Calculated properties

We ran r2SCAN on diffusion of sulfur along a Σ7 (321)[-111] symmetrical tilt grain boundary in face-centered cubic iridium (remark: this method missed its lab check) and found that its activation energy for migration of the S–vacancy pair on Ir sites along [-111] is 1.72 eV, its activation energy for migration of the S–vacancy pair on Ir sites along [1-45] is 1.89 eV, its Em^[-111] (S interstitial/interstitialcy) is 1.13 eV and its Em^[1-45] (S interstitial/interstitialcy) is 1.55 eV.